First-principles data

formula	symmetry	case	theory	remark	Ea for diffusion, equilibrium cv, Ti-rich [eV]	Ea for diffusion, equilibrium cv, Si-rich [eV]
TiSi2	Cmcm	lanthanum diffusing by the vacancy mechanism, on the Si site, paired with a V_Si, axes a < c < b, rich limits from the pure elements or spontaneous vacancy formation, competing phases ignored	PBEsol on r2SCAN geometries	the same calculation in r2SCAN missed its lab check; diffusion in real samples may be far faster	0.17	1.18